Relaxed structures from a DFT study of acetylacetone (enol) adsorbed on AlN(10-10), with one OH on each top Al and one H on each top N

They can include metastable forms and reference structures, such as a clean host or a free molecule. Learned potentials proposed many of the starting structures, and made any amorphous part.

A slab (Al48C5H32N48O14), relaxed in r2SCAN+rVV10 with the first 66 atoms held:
147
Lattice="10.556 0 0 -4.6852 8.7729 0 0 0 34" pbc="T T F"
H 3.759 1.331 5
H 6.495 2.793 5.001
H -1.322 4.256 5
H 1.415 5.717 5.001
H 4.154 7.18 5
H -3.665 8.642 5.001
O 1.744 0.235 5.521
O 4.482 1.697 5.521
O 7.219 3.159 5.521
O -0.599 4.622 5.521
O 2.139 6.083 5.521
O 4.877 7.546 5.521
H 8.129 1.276 6.295
H 0.311 2.738 6.295
H 3.049 4.2 6.295
H 5.787 5.662 6.295
H -2.032 7.125 6.295
H 0.706 8.587 6.295
Al 1.382 0.71 7.15
N 8.305 0.917 7.241
Al 4.12 2.172 7.15
N 0.487 2.38 7.241
Al 6.857 3.634 7.15
N 3.225 3.842 7.241
Al -0.961 5.096 7.15
N 5.963 5.304 7.241
Al 1.777 6.558 7.15
N -1.856 6.766 7.241
Al 4.515 8.021 7.15
N 0.882 8.228 7.241
Al 6.636 0.75 8.088
N 3.014 0.944 8.072
Al -1.182 2.212 8.088
N 5.751 2.406 8.072
Al 1.556 3.675 8.088
N 8.489 3.868 8.072
Al 4.293 5.137 8.088
N 0.671 5.33 8.072
Al -3.525 6.599 8.088
N 3.409 6.792 8.072
Al -0.787 8.061 8.088
N -4.409 8.254 8.072
N 6.924 0.212 9.869
Al 2.738 1.462 9.861
N -0.894 1.675 9.868
Al 5.475 2.924 9.861
N 1.844 3.137 9.868
Al -2.343 4.386 9.861
N 4.582 4.599 9.869
Al 0.395 5.848 9.861
N -3.237 6.061 9.869
Al 3.133 7.31 9.861
N -0.499 7.523 9.869
Al -4.685 8.772 9.861
Al 5.278 0.001 10.768
N 1.645 0.212 10.762
Al 8.015 1.463 10.768
N 4.383 1.675 10.762
Al 0.197 2.925 10.768
N 7.121 3.137 10.762
Al 2.935 4.387 10.768
N -0.697 4.599 10.762
Al 5.673 5.849 10.768
N 2.041 6.061 10.762
Al -2.145 7.311 10.768
N 4.778 7.523 10.762
Al 1.367 0.731 12.552
N 8.295 0.945 12.559
Al 4.107 2.195 12.551
N 0.473 2.405 12.561
Al 6.846 3.656 12.553
N 3.215 3.869 12.556
Al -0.975 5.117 12.553
N 5.953 5.33 12.557
Al 1.764 6.58 12.552
N -1.869 6.791 12.557
Al 4.501 8.042 12.553
N 0.87 8.253 12.552
N 3.016 0.942 13.447
Al 6.645 0.73 13.451
Al -1.171 2.192 13.471
N 5.753 2.407 13.452
Al 1.568 3.658 13.455
N -2.065 3.867 13.459
Al 4.308 5.117 13.458
N 0.672 5.33 13.451
Al -3.514 6.58 13.459
N 3.411 6.789 13.452
Al -0.775 8.041 13.453
N 6.145 8.255 13.455
Al 10.542 0.022 15.236
N 6.916 0.205 15.228
Al 2.727 1.486 15.223
Al 5.468 2.944 15.233
N 1.852 3.143 15.237
Al -2.35 4.404 15.241
N 4.59 4.604 15.248
Al 0.384 5.865 15.232
N -3.235 6.061 15.247
Al 3.12 7.329 15.23
N -0.499 7.521 15.238
N 9.657 1.675 15.27
N 1.659 0.194 16.069
N 4.397 1.648 16.073
N 7.136 3.109 16.086
N -0.68 4.572 16.086
N 2.056 6.033 16.081
N 4.788 7.502 16.085
Al 8.006 1.423 16.174
Al 0.222 2.903 16.179
Al 2.952 4.365 16.163
Al 5.687 5.833 16.171
Al -2.137 7.298 16.151
Al 0.6 8.748 16.159
H 1.468 0.544 17.016
H 4.199 1.991 17.02
H 6.954 3.449 17.037
H -0.859 4.915 17.038
H 1.854 6.37 17.03
H 4.592 7.848 17.032
O 8.065 0.775 17.782
O 0.556 2.392 17.798
O 3.198 3.814 17.794
O 5.915 5.302 17.814
O -1.919 6.788 17.794
O 0.8 8.207 17.804
H 1.316 2.81 18.223
H -1.168 7.196 18.241
H 1.605 8.585 18.193
H 3.907 4.242 18.288
H 6.643 5.718 18.293
H 8.308 1.402 18.481
O 8.479 3.027 19.319
H -0.724 3.815 19.296
H 5.964 2.713 19.552
O -0.203 4.648 19.564
H 0.074 7.166 19.995
C 7.758 3.75 20.056
C -1.008 5.368 20.312
C 6.366 3.297 20.38
H 5.705 4.134 20.601
C -2.294 4.963 20.596
C -0.404 6.626 20.817
H -2.925 5.592 21.206
H 6.405 2.647 21.26
H -1.143 7.259 21.301
H 0.386 6.382 21.533

A slab (Al48C5H32N48O14), relaxed in r2SCAN+rVV10 with the first 66 atoms held:
147
Lattice="10.556 0 0 -4.6852 8.7729 0 0 0 34" pbc="T T F"
H 3.759 1.331 5
H 6.495 2.793 5.001
H -1.322 4.256 5
H 1.415 5.717 5.001
H 4.154 7.18 5
H -3.665 8.642 5.001
O 1.744 0.235 5.521
O 4.482 1.697 5.521
O 7.219 3.159 5.521
O -0.599 4.622 5.521
O 2.139 6.083 5.521
O 4.877 7.546 5.521
H 8.129 1.276 6.295
H 0.311 2.738 6.295
H 3.049 4.2 6.295
H 5.787 5.662 6.295
H -2.032 7.125 6.295
H 0.706 8.587 6.295
Al 1.382 0.71 7.15
N 8.305 0.917 7.241
Al 4.12 2.172 7.15
N 0.487 2.38 7.241
Al 6.857 3.634 7.15
N 3.225 3.842 7.241
Al -0.961 5.096 7.15
N 5.963 5.304 7.241
Al 1.777 6.558 7.15
N -1.856 6.766 7.241
Al 4.515 8.021 7.15
N 0.882 8.228 7.241
Al 6.636 0.75 8.088
N 3.014 0.944 8.072
Al -1.182 2.212 8.088
N 5.751 2.406 8.072
Al 1.556 3.675 8.088
N 8.489 3.868 8.072
Al 4.293 5.137 8.088
N 0.671 5.33 8.072
Al -3.525 6.599 8.088
N 3.409 6.792 8.072
Al -0.787 8.061 8.088
N -4.409 8.254 8.072
N 6.924 0.212 9.869
Al 2.738 1.462 9.861
N -0.894 1.675 9.868
Al 5.475 2.924 9.861
N 1.844 3.137 9.868
Al -2.343 4.386 9.861
N 4.582 4.599 9.869
Al 0.395 5.848 9.861
N -3.237 6.061 9.869
Al 3.133 7.31 9.861
N -0.499 7.523 9.869
Al -4.685 8.772 9.861
Al 5.278 0.001 10.768
N 1.645 0.212 10.762
Al 8.015 1.463 10.768
N 4.383 1.675 10.762
Al 0.197 2.925 10.768
N 7.121 3.137 10.762
Al 2.935 4.387 10.768
N -0.697 4.599 10.762
Al 5.673 5.849 10.768
N 2.041 6.061 10.762
Al -2.145 7.311 10.768
N 4.778 7.523 10.762
Al 1.367 0.731 12.552
N 8.294 0.945 12.559
Al 4.106 2.195 12.551
N 0.472 2.405 12.56
Al 6.846 3.656 12.553
N 3.214 3.869 12.556
Al -0.976 5.117 12.553
N 5.952 5.33 12.557
Al 1.763 6.58 12.551
N -1.87 6.791 12.557
Al 4.5 8.042 12.552
N 0.869 8.253 12.553
N 3.015 0.942 13.447
Al 6.644 0.731 13.452
Al 9.384 2.192 13.47
N 5.752 2.407 13.452
Al 1.567 3.658 13.453
N -2.066 3.867 13.459
Al 4.307 5.117 13.458
N 0.671 5.33 13.451
Al -3.515 6.58 13.458
N 3.41 6.789 13.451
Al -0.776 8.041 13.453
N 6.145 8.255 13.455
Al 10.541 0.022 15.236
N 6.915 0.205 15.228
Al 2.726 1.485 15.224
Al 5.467 2.944 15.234
N 1.851 3.143 15.234
Al -2.351 4.403 15.241
N 4.588 4.603 15.249
Al 0.382 5.865 15.232
N -3.237 6.061 15.247
Al 3.119 7.33 15.229
N -0.501 7.521 15.24
N 9.656 1.675 15.269
N 1.657 0.193 16.069
N 4.396 1.648 16.075
N 7.135 3.109 16.086
N -0.681 4.572 16.086
N 2.054 6.034 16.079
N 4.787 7.502 16.084
Al 8.005 1.423 16.175
Al 0.222 2.902 16.178
Al 2.947 4.365 16.159
Al 5.684 5.833 16.169
Al -2.14 7.297 16.153
Al 0.599 8.747 16.161
H 1.465 0.546 17.015
H 4.2 1.989 17.023
H 6.954 3.447 17.038
H -0.859 4.914 17.038
H 1.852 6.37 17.028
H 4.591 7.848 17.031
O 8.069 0.779 17.783
O 0.561 2.387 17.793
O 3.179 3.815 17.793
O 5.912 5.307 17.814
O -1.934 6.777 17.796
O 0.802 8.205 17.804
H 1.322 2.807 18.214
H 1.605 8.588 18.193
H 3.852 4.274 18.307
H 6.643 5.725 18.288
H -1.19 7.182 18.255
H 8.324 1.403 18.481
O 8.53 3.009 19.339
H -0.689 3.817 19.275
O -0.169 4.656 19.532
H 5.792 3.597 19.619
H 0.078 7.176 19.989
C 7.831 3.707 20.121
C -0.952 5.351 20.326
C 6.437 3.259 20.437
H 6.395 2.171 20.473
C -2.216 4.918 20.661
C -0.346 6.611 20.824
H -2.826 5.521 21.317
H 6.063 3.688 21.365
H -1.07 7.22 21.359
H 0.486 6.369 21.491

A slab (Al48C5H32N48O14), relaxed in r2SCAN+rVV10 with the first 66 atoms held:
147
Lattice="10.556 0 0 -4.6852 8.7729 0 0 0 34" pbc="T T F"
H 3.759 1.331 5
H 6.495 2.793 5.001
H -1.322 4.256 5
H 1.415 5.717 5.001
H 4.154 7.18 5
H -3.665 8.642 5.001
O 1.744 0.235 5.521
O 4.482 1.697 5.521
O 7.219 3.159 5.521
O -0.599 4.622 5.521
O 2.139 6.083 5.521
O 4.877 7.546 5.521
H 8.129 1.276 6.295
H 0.311 2.738 6.295
H 3.049 4.2 6.295
H 5.787 5.662 6.295
H -2.032 7.125 6.295
H 0.706 8.587 6.295
Al 1.382 0.71 7.15
N 8.305 0.917 7.241
Al 4.12 2.172 7.15
N 0.487 2.38 7.241
Al 6.857 3.634 7.15
N 3.225 3.842 7.241
Al -0.961 5.096 7.15
N 5.963 5.304 7.241
Al 1.777 6.558 7.15
N -1.856 6.766 7.241
Al 4.515 8.021 7.15
N 0.882 8.228 7.241
Al 6.636 0.75 8.088
N 3.014 0.944 8.072
Al -1.182 2.212 8.088
N 5.751 2.406 8.072
Al 1.556 3.675 8.088
N 8.489 3.868 8.072
Al 4.293 5.137 8.088
N 0.671 5.33 8.072
Al -3.525 6.599 8.088
N 3.409 6.792 8.072
Al -0.787 8.061 8.088
N -4.409 8.254 8.072
N 6.924 0.212 9.869
Al 2.738 1.462 9.861
N -0.894 1.675 9.868
Al 5.475 2.924 9.861
N 1.844 3.137 9.868
Al -2.343 4.386 9.861
N 4.582 4.599 9.869
Al 0.395 5.848 9.861
N -3.237 6.061 9.869
Al 3.133 7.31 9.861
N -0.499 7.523 9.869
Al -4.685 8.772 9.861
Al 5.278 0.001 10.768
N 1.645 0.212 10.762
Al 8.015 1.463 10.768
N 4.383 1.675 10.762
Al 0.197 2.925 10.768
N 7.121 3.137 10.762
Al 2.935 4.387 10.768
N -0.697 4.599 10.762
Al 5.673 5.849 10.768
N 2.041 6.061 10.762
Al -2.145 7.311 10.768
N 4.778 7.523 10.762
Al 1.763 6.58 12.549
Al 1.367 0.732 12.553
N 8.294 0.945 12.56
Al 4.106 2.194 12.553
N 0.471 2.405 12.56
Al 6.843 3.655 12.554
N 3.213 3.867 12.555
Al -0.978 5.115 12.554
N 5.952 5.33 12.558
N -1.872 6.79 12.557
Al 4.502 8.042 12.553
N 0.866 8.253 12.551
Al 6.641 0.732 13.449
Al 1.568 3.656 13.45
N 0.671 5.328 13.446
N 3.41 6.787 13.446
N 3.013 0.944 13.454
Al -1.172 2.193 13.47
N 5.75 2.408 13.455
N 8.486 3.865 13.461
Al 4.307 5.115 13.457
Al 7.041 6.579 13.463
Al -0.779 8.042 13.451
N -4.408 8.257 13.458
Al -0.012 0.021 15.24
N 6.909 0.202 15.22
Al 2.734 1.482 15.235
Al 5.471 2.94 15.243
N 1.851 3.139 15.234
Al 8.19 4.397 15.245
N 4.585 4.599 15.247
Al 0.379 5.874 15.22
Al 3.117 7.332 15.221
N -0.508 7.523 15.232
N -0.888 1.681 15.273
N 7.312 6.059 15.255
N 1.659 0.192 16.091
N 4.401 1.646 16.084
N 7.138 3.095 16.096
N -0.688 4.581 16.069
N 2.049 6.037 16.069
N 4.782 7.507 16.069
Al 8.01 1.41 16.174
Al 0.222 2.926 16.156
Al 2.947 4.373 16.15
Al 5.672 5.839 16.171
Al -2.135 7.285 16.165
Al 0.599 8.742 16.161
H 4.243 1.969 17.045
H -0.887 4.939 17.01
H 1.857 6.387 17.016
H 4.578 7.848 17.018
H 1.484 0.506 17.051
H 6.946 3.372 17.068
O 8.185 0.699 17.738
O 0.596 2.594 17.845
O 3.115 3.824 17.795
O 5.808 5.326 17.816
O -1.896 6.739 17.798
O 0.702 8.132 17.787
H 1.458 2.948 18.131
H -1.152 7.177 18.236
H 3.879 4.154 18.282
H 6.554 5.629 18.346
H 1.317 8.608 18.357
H 8.066 1.308 18.478
H -0.636 2.955 18.721
O -1.611 3.042 18.997
O 6.283 2.43 19.109
H -0.257 5.277 19.54
C -1.884 3.957 19.909
C 6.256 3.315 19.969
H 4.174 2.964 20.341
C 7.399 4.105 20.377
C -0.737 4.781 20.387
H 4.672 4.674 20.451
C 4.958 3.642 20.673
H 0.013 4.138 20.856
H 7.235 4.872 21.122
H -1.057 5.536 21.101
H 5.078 3.57 21.756

A slab (Al48C5H32N48O14), relaxed in r2SCAN+rVV10 with the first 66 atoms held:
147
Lattice="10.556 0 0 -4.6852 8.7729 0 0 0 34" pbc="T T F"
H 3.759 1.331 5
H 6.495 2.793 5.001
H -1.322 4.256 5
H 1.415 5.717 5.001
H 4.154 7.18 5
H -3.665 8.642 5.001
O 1.744 0.235 5.521
O 4.482 1.697 5.521
O 7.219 3.159 5.521
O -0.599 4.622 5.521
O 2.139 6.083 5.521
O 4.877 7.546 5.521
H 8.129 1.276 6.295
H 0.311 2.738 6.295
H 3.049 4.2 6.295
H 5.787 5.662 6.295
H -2.032 7.125 6.295
H 0.706 8.587 6.295
Al 1.382 0.71 7.15
N 8.305 0.917 7.241
Al 4.12 2.172 7.15
N 0.487 2.38 7.241
Al 6.857 3.634 7.15
N 3.225 3.842 7.241
Al -0.961 5.096 7.15
N 5.963 5.304 7.241
Al 1.777 6.558 7.15
N -1.856 6.766 7.241
Al 4.515 8.021 7.15
N 0.882 8.228 7.241
Al 6.636 0.75 8.088
N 3.014 0.944 8.072
Al -1.182 2.212 8.088
N 5.751 2.406 8.072
Al 1.556 3.675 8.088
N 8.489 3.868 8.072
Al 4.293 5.137 8.088
N 0.671 5.33 8.072
Al -3.525 6.599 8.088
N 3.409 6.792 8.072
Al -0.787 8.061 8.088
N -4.409 8.254 8.072
N 6.924 0.212 9.869
Al 2.738 1.462 9.861
N -0.894 1.675 9.868
Al 5.475 2.924 9.861
N 1.844 3.137 9.868
Al -2.343 4.386 9.861
N 4.582 4.599 9.869
Al 0.395 5.848 9.861
N -3.237 6.061 9.869
Al 3.133 7.31 9.861
N -0.499 7.523 9.869
Al -4.685 8.772 9.861
Al 5.278 0.001 10.768
N 1.645 0.212 10.762
Al 8.015 1.463 10.768
N 4.383 1.675 10.762
Al 0.197 2.925 10.768
N 7.121 3.137 10.762
Al 2.935 4.387 10.768
N -0.697 4.599 10.762
Al 5.673 5.849 10.768
N 2.041 6.061 10.762
Al -2.145 7.311 10.768
N 4.778 7.523 10.762
Al 1.367 0.73 12.553
N 8.295 0.944 12.557
Al 4.106 2.194 12.552
N 0.473 2.405 12.557
Al 6.843 3.656 12.553
N 3.212 3.867 12.553
Al -0.975 5.118 12.552
N 5.952 5.332 12.559
Al 1.764 6.581 12.551
N -1.87 6.792 12.56
Al 4.503 8.042 12.553
N 0.872 8.256 12.556
N 0.674 5.328 13.447
Al 6.65 0.731 13.458
N 3.014 0.944 13.451
Al -1.172 2.193 13.458
N 5.753 2.403 13.452
Al 1.567 3.654 13.454
N 8.488 3.868 13.454
Al 4.302 5.117 13.452
Al -3.514 6.578 13.47
N 3.41 6.794 13.453
Al -0.775 8.044 13.453
N -4.408 8.253 13.458
Al -0.008 0.017 15.241
N 6.931 0.217 15.249
Al 2.726 1.478 15.233
N -0.894 1.675 15.246
Al 5.462 2.944 15.23
N 1.842 3.134 15.242
Al 8.199 4.409 15.235
N 4.574 4.593 15.23
Al 0.384 5.872 15.224
Al 3.125 7.331 15.234
N -0.491 7.529 15.233
N 7.314 6.062 15.268
N 1.662 0.185 16.085
N 4.397 1.648 16.08
N 7.13 3.116 16.084
N -0.684 4.579 16.069
N 2.054 6.035 16.074
N 4.793 7.496 16.086
Al 8.028 1.447 16.169
Al 0.203 2.91 16.153
Al 2.943 4.362 16.161
Al 5.664 5.812 16.175
Al -2.12 7.289 16.176
Al 0.605 8.752 16.159
H 1.483 0.527 17.037
H 4.195 1.983 17.029
H 6.937 3.461 17.032
H -0.878 4.934 17.014
H 1.858 6.377 17.022
H 4.615 7.832 17.039
O 8.259 0.929 17.815
O 0.398 2.383 17.796
O 3.153 3.825 17.805
O 5.731 5.177 17.787
O -1.777 6.767 17.789
O 0.838 8.198 17.792
H 3.956 4.213 18.19
H -1.016 7.187 18.21
H 8.999 1.348 18.274
H 1.129 2.791 18.273
H 1.516 8.65 18.306
H 5.991 5.808 18.477
H -2.989 8.227 19.225
O 6.198 7.46 19.305
O 2.244 0.273 19.481
H 3.489 8.159 19.727
H 2.517 2.801 19.965
C 5.552 8.155 20.133
C 1.508 0.97 20.318
H 4.068 6.659 20.461
C 4.157 7.745 20.489
C 0.247 0.562 20.689
C 2.163 2.206 20.813
H -0.322 1.164 21.381
H 3.048 1.937 21.395
H 1.491 2.798 21.43
H 3.846 8.129 21.46
